Simulation summary

| Formula | Space group | Case | Theory | Remark | Isotropic component of the ¹⁷⁷Hf hyperfine tensor [MHz] | Dipolar ¹⁷⁷Hf hyperfine coupling constant T (A∥ = a_iso + 2T) [MHz] |
|---|---|---|---|---|---|---|
| monoclinic HfO₂ | P2₁/c | (V_O–V_O) defect complex, charge -1, spin 1/2, on the O site with 4 Hf at a mean 2.20 Å and the O site with 4 Hf at a mean 2.20 Å, about Ci symmetry, nucleus: Hf with 7 O at 2.04 to 2.24 Å, 4.05 Å from the atom with the most spin, mean of 2 alike | DFT-HSE06 | hardly checked against measurements for such a metal; the orbital term is left out, and may be large; the isotropic part lacks core polarization | 4.58 | -0.10 |